Simulation summary

TbPt2In (P63/mmc)
functional: r2SCAN meta-GGA
optical reflectivity R at 450 nm: 45 %
optical reflectivity R at 550 nm: 48 %
optical reflectivity R at 633 nm: 56 %
optical reflectivity R at 650 nm: 57 %